DFT results

Stillinger-Weber (force field) run on Hg2S3Zn in Cc finished: B0 = 71 GPa
r2SCAN+D3(BJ) run on S2Te4Ti3 in P1 finished: B0 = 32 GPa
PBEsol run on Ba4ClSbTe2 in I4/mmm finished: B0 = 29 GPa
PBEsol run on AgAlAu2 in Cmmm finished: B0 = 143 GPa
PET-OMat-S (machine-learned potential) run on NbOsBi in F-43m finished: B0 = 158 GPa
PET-OMat-S (machine-learned potential) run on As4Ca3Ga2 in C2/c finished: B0 = 46 GPa
PBEsol run on CoBiSe in Pmn21 finished: B0 = 109 GPa
PET-OMat-S+D3(BJ) (machine-learned potential) run on Cu2MgGeTe4 in I-42m finished: B0 = 51 GPa
PET-MAD-S 1.6 (machine-learned potential) run on RuWO5 in Amm2 finished: B0 = 196 GPa
PET-OMAD-S (machine-learned potential) run on O4SbSc in P21/c finished: B0 = 178 GPa
PET-OMAD-S+D3(BJ) (machine-learned potential) run on CdMg4S2Te3 in Cm finished: B0 = 46 GPa
HSE06 run on Cu4P2Sr in R-3m finished: B0 = 89 GPa
PBEsol run on Pb3Te5Zn2 in C2/m finished: B0 = 44 GPa
HSE06 run on CaIn2OS3 in Cm finished: B0 = 60 GPa
PBEsol+U+D4 run on CaCu2Se4Si in I-42m finished: B0 = 48 GPa
HISS run on AgCs2H6Rh in P-3m1 finished: B0 = 20 GPa
BLYP run on BiO6PbPt in P312 finished: B0 = 68 GPa
MACE-MPA-0 (machine-learned potential) run on O8V2W in Cm finished: B0 = 89 GPa
MACE-MPA-0 (machine-learned potential) run on Co6TaW in P4/mmm finished: B0 = 244 GPa
SevenNet-l3i5 (machine-learned potential) run on C4MoTa2V in R3m finished: B0 = 310 GPa
PET-MAD-S 1.6 (machine-learned potential) run on Mg2Zn3S4Se in I-4m2 finished: B0 = 65 GPa
PBEsol run on AgCd2Fe in P4/mmm finished: B0 = 106 GPa
PBEsol run on CaMgN2Rh2 in Fmmm finished: B0 = 129 GPa
PET-MAD-S 1.6 (machine-learned potential) run on PbRb2Se4SnSr in Cm finished: B0 = 20 GPa